DFT results

vdW-DF2 gives Heusler NbCo2Al (Fm-3m, no. 225) ([001] axis strained uniaxially by -1.5%) a net spin moment of 0.50 μB per atom. When unstrained NbCo2Al (L2_1, Fm-3m) is measured, the saturation moment per atom is 0.338 μB.